Calculated properties

| crystal | case | theory | remark | isotropic part of the ²⁹Si hyperfine tensor [MHz] | ²⁹Si anisotropic hyperfine parameter b (with A∥ = a + 2b) [MHz] |
|---|---|---|---|---|---|
| silicon (Si) | complex formed by an O interstitial and a substitutional Al dopant, charge 0, spin 1/2, about Cs symmetry, nucleus: Si with 3 Si at 2.31 to 2.34 Å and 1 Al at 2.55 Å, with the most spin | PBEsol on HSE06 geometries | this charge is never the stable one; probably depends on the cell's size; sensitive to the k-mesh; the isotropic part lacks core polarization | -21.9 | -17.8 |